At the r2SCAN+U level, Sr2CuAs2O8 (space group C2/m, monoclinic) shows a density of 4.29 g/cm³ and an energy above competing phases of 3 meV/atom. According to r2SCAN+rVV10, Sc6Cs3S10 (space group Pm, monoclinic) has a density of 3.46 g/cm³, an energy above competing phases of 56 meV/atom, a cohesive energy of 5.13 eV/atom and a states at Fermi level of 0.19 per eV per atom. According to r²SCAN, Fe3CoAs8 (space group P2/m) has a density of 7.48 g/cm³, an energy above competing phases of 6 meV/atom, a cohesive energy of 3.65 eV/atom and a states at Fermi level of 0.12 per eV per atom. According to r²SCAN, AlPr2O3N (space group I4mm, tetragonal) has a density of 6.97 g/cm³ and an energy above competing phases of 15 meV/atom. At the r2SCAN+rVV10 level, CaPdAs (space group I41md) shows a density of 5.81 g/cm³, an energy above competing phases of -27 meV/atom, a cohesive energy of 4.29 eV/atom and a states at Fermi level of 0.31 per eV per atom. According to optB86b-vdW, IrInS3 (space group R3m, rhombohedral) has a density of 6.38 g/cm³ and an energy above competing phases of 89 meV/atom. According to r²SCAN, ZrPa3N4 (space group Cmmm, orthorhombic) has a density of 12.20 g/cm³, an energy above competing phases of 17 meV/atom, a cohesive energy of 7.31 eV/atom and a states at Fermi level of 0.48 per eV per atom. At the r²SCAN level, Ti2Ni3Si (space group P63/mmc) shows a density of 6.71 g/cm³, an energy above competing phases of 19 meV/atom, a cohesive energy of 5.30 eV/atom and a states at Fermi level of 0.86 per eV per atom.